Simulation summary

We ran rev-vdW-DF2 on SiIOCH(CH3)2* → SiOCH(CH3)2* + I* on the Si/Ti-terminated C54-TiSi2(131) surface (lattice parameters a < b < c) and found that its Si-I bond length in the transition state (breaking bond) is 3.27 Å, its magnitude of the imaginary frequency at the transition state in the rigid-slab approximation is 15 1/cm, its Q_ads^TS (Bader, net) is -0.72 e and its zero-point energy correction to the forward activation energy is -0.01 eV. We ran rev-vdW-DF2 on the reaction SiI2CH3* → SiICH3* + I* on Si-terminated ZrSi2(021) (axes c < a < b) and found that its Si-I bond length in the transition state (breaking bond) is 2.91 Å, its magnitude of the imaginary frequency at the transition state in the rigid-slab approximation is 138 1/cm, its Q_ads^TS (Bader, net) is -0.46 e and its zero-point energy correction to the forward activation energy is -0.02 eV. When SiIN(CH3)2* dissociation to SiN(CH3)2* + I* on the Ti5Si3(0001) surface exposing both Si and Ti is calculated with rev-vdW-DF2 (remark: the program warned about an electronic state), the Si-I bond length in the transition state (breaking bond) is 4.93 Å, the magnitude of the imaginary frequency at the transition state in the rigid-slab approximation is 41 1/cm, the Q_ads^TS (Bader, net) is -1.08 e and the zero-point energy correction to the forward activation energy is -0.01 eV.